Calculated properties

AlN, layered hexagonal, buckling suppressed by constraint, Y dopant on 8.33% of cation sites, fully relaxed, single Al44Y4N48 SQS
functional: r²SCAN+rVV10
volume per cation site: 20.59 Å³
c/a ratio: 1.266

antipolar Pbca-ZrO2 with 3.12% of the host cations replaced by barium and 1.56% of the oxygen sites left vacant to compensate, ε_xx = ε_yy = -2% referred to the polar phase's (001) plane, this phase's own lowest-energy orientation, one SQS realization, Zr31BaO63
functional: r²SCAN+rVV10
volume per cation site: 34.03 Å³
mean in-plane stress (positive if tensile): 0.2 GPa

Pca2₁ ZrO2 with Al on 12.5% and Nb on 12.5% of the cation sites, zero stress, single Zr24Al4Nb4O64 SQS cell, homogeneous polarization switching with polar and spacer layers interchanged
functional: r²SCAN+rVV10
volume per cation site (at the transition state): 33.43 Å³
theoretical band gap (at the transition state): 3.5 eV

polar orthorhombic (Pca21) ZrO2 with Ge on 6.25% of the cation sites, (001) film at +2% biaxial strain, one quasi-random Zr30Ge2O64 cell, uniform polarization reversal through the tetragonal structure
functional: r²SCAN+rVV10
volume per cation site (at the transition state): 34.93 Å³
theoretical band gap (at the transition state): 4.4 eV

C-alloyed polar Pca2₁ ZrO2 with C on 6.25% of cation sites, fully relaxed, single Zr30C2O64 SQS
functional: r²SCAN+rVV10
volume per cation site: 33.92 Å³
mean polar displacement of the anions from their fluorite sites: 0.260 Å

La-substituted wurtzite Al0.75Sc0.25N (8.33% cation-site substitution), (0001) film, ε_xx = ε_yy = 0%, single SQS cell (Al32Sc12La4N48), lowest unconstrained switching pathway found, 48 f.u. switched
functional: r²SCAN+rVV10
volume per cation site (at the transition state): 24.45 Å³
c/a ratio (at the transition state): 1.583
theoretical band gap (at the transition state): 3.0 eV

rocksalt GaN with O on 6.25% of the anion sites and compensating vacancies on 2.08% of the cation sites, fully relaxed Ga47N45O3 supercell
functional: r²SCAN+rVV10
volume per cation site: 18.65 Å³

polar orthorhombic ZrO2 (space group 29) with cation-site Ca at 3.12% and compensating O vacancies on 1.56% of the O sublattice, (001) epitaxial film, biaxial strain of 0%, alloy modelled by one Zr31CaO63 SQS, spatially uniform switching where the spacer layers turn polar and the polar layers turn into spacers
functional: r²SCAN+rVV10
volume per cation site (at the transition state): 34.12 Å³
theoretical band gap (at the transition state): 4.2 eV

polar orthorhombic Hf0.5Zr0.5O2 (space group 29) with cation-site Ca at 3.12% and compensating O vacancies on 1.56% of the O sublattice, ε_xx = ε_yy = -3% referred to the polar phase's (001) plane, this phase's own lowest-energy orientation, one SQS realization, Zr16Hf15CaO63
functional: r²SCAN+rVV10
volume per cation site: 33.13 Å³
mean in-plane stress (positive if tensile): -5.3 GPa

Sc-substituted wurtzite AlN (8.33% cation-site substitution), (0001) film, ε_xx = ε_yy = +3%, single SQS cell (Al44Sc4N48), lowest unconstrained switching pathway found, 48 f.u. switched
functional: r²SCAN+rVV10
volume per cation site (at the transition state): 22.16 Å³
c/a ratio (at the transition state): 1.510
theoretical band gap (at the transition state): 3.8 eV

tetragonal (P42/nmc) HfO2 doped with Sn on 6.25% of the cation sites, plus uncompensated vacancies on 3.12% of the O sites, fully relaxed, single Hf30Sn2O62 SQS
functional: r²SCAN+rVV10
volume per cation site: 33.22 Å³

rocksalt-structured AlN with substitutional Sc at a cation fraction of 25%, fully relaxed, single Al36Sc12N48 SQS
functional: r²SCAN+rVV10
volume per cation site: 18.12 Å³

polar orthorhombic (Pca21) HfO2 with Ca on 3.12% of the cation sites and compensating vacancies on 1.56% of the O sites, (001) film at -3% biaxial strain, one quasi-random Hf31CaO63 cell, uniform polarization reversal through the tetragonal structure
functional: r²SCAN+rVV10
volume per cation site (at the transition state): 31.85 Å³
theoretical band gap (at the transition state): 4.4 eV

rock salt GaN with Sc on 4.17% of the cation sites, stress-free, one quasi-random Ga46Sc2N48 cell
functional: r²SCAN+rVV10
volume per cation site: 18.83 Å³

polar orthorhombic Hf0.5Zr0.5O2 (space group 29) with cation-site Y at 6.25% and compensating O vacancies on 1.56% of the O sublattice, (111) film, ε_xx = ε_yy = 0%, single SQS cell (Hf15Zr15Y2O63), lowest unconstrained switching pathway found, 32 f.u. switched
functional: r²SCAN+rVV10
volume per cation site (at the transition state): 33.75 Å³
theoretical band gap (at the transition state): 4.2 eV

polar orthorhombic Hf0.5Zr0.5O2 (space group 29) with cation-site Ga at 6.25% and compensating O vacancies on 1.56% of the O sublattice, (111) film, 0% biaxial strain, one Hf15Zr15Ga2O63 SQS
functional: r²SCAN+rVV10
volume per cation site: 33.32 Å³
mean polar displacement of the anions from their fluorite sites: 0.247 Å
mean in-plane stress (positive if tensile): -0.2 GPa